{"formula": "SnGe3SSe3", "sg": "Pm", "case": "neutral Se vacancy (next to 1 Ge and 2 Sn), 32-atom cell, from the pure elements", "xc": "rVV10", "formation energy [eV]": 1.85}